| Crystal | Symmetry | System | Theory | Remark | Result | experimental value |
|---|---|---|---|---|---|---|
| CaNbP | P4/nmm | - | DFT (LDA) | - | N(E) within ~0.2 eV of EF 0.824 states/eV per atom | - |
| Cu4YMg | F-43m, No. 216 | - | rVV10 | - | formation energy per atom -0.25 eV atom⁻¹ | - |
| Sn2Cu2Pd | P-6m2, No. 187 | - | PET-MAD-S 1.6 (machine-learned potential) | without LO-TO splitting | ω_max(Γ) 228 cm^-1 | - |
| SrAg2GaAl | Imm2 | - | DFT (PBEsol) | - | N(E) within ~0.2 eV of EF 0.500 states/eV per atom; Hill-averaged shear modulus GH 17.95 GPa; E_VRH 49.28 GPa; Drude ħω_p (rms average over x, y and z) 5.299 eV; mean ρ0 × λ over crystal directions 13.64 10⁻¹⁶ Ω m²; Voigt-Reuss-Hill Poisson ratio ν_VRH 0.373 | - |
| Lu2O3 | Pnma, No. 62 | - | DFT (PBEsol) | - | low-frequency dielectric constant 24.5 | Lu2O3 (cubic, Ia-3): static permittivity = 12.5 (bulk value) |
| orthorhombic ZnSiN2 | Pna21, No. 33 | +3.6% shear strain between [001] and [100] | DFT (r2SCAN) | - | energy relative to the unstrained structure 4.223 meV/atom; shear component of the stress tensor 3.656 GPa | - |
| ZnCdMg2Te4 | Amm2, No. 38 | - | r2SCAN+D3(BJ) | - | low-frequency dielectric constant 8.7 | - |
| MnAlSn | Pnma | +0.8% biaxial strain in the (001) plane | DFT (r2SCAN) | - | cell volume per atom 15.4 Å^3/atom | - |
| CsKNaSb | P-3m1 | -4.5% uniaxial strain along [11-20], other dimensions held | DFT (r2SCAN) | - | minimum optical phonon frequency ω_min at the Γ point (imaginary modes negative) 36.40 cm^-1 | - |
| AlCuIr2 | Fm-3m, No. 225 | - | DFT (LDA) | without LO-TO splitting | ω_max(Γ) 333 cm^-1 | - |
| AlZnScO4 | R3m, No. 160 | - | rVV10 | - | cell volume per atom 11.2 Å^3/atom | - |
| Zn3PbSSe3 | Pmm2, No. 25 | - | GLLB-SC | doubtful | orientationally averaged effective hole mass (harmonic average) 0.756 m₀ | - |